Computed values

formula  space group  theory  bulk modulus K [GPa]
HfZr2Pd4P4  Pm, no. 6  r²SCAN  149
Sc3Bi  I4/mmm  r²SCAN  64
PdCu4Zn5  P4/mmm, no. 123  r²SCAN  139
SrCu2F6  C2/m, no. 12  r²SCAN  61
MnGe2F6  P2_1/c, no. 14  r²SCAN+U  14
trivanadium heptoxide (V3O7)  I4/mmm, no. 139  r²SCAN+U  171
neodymium oxytelluride (Nd2O2Te)  I4/mmm, no. 139  r²SCAN  78
Bi2MgF12  P-1  r²SCAN+rVV10  28